Calculated properties

r²SCAN gives Zr6MnAu2 (P-62m) a DOS(EF) of 0.95 per eV per atom.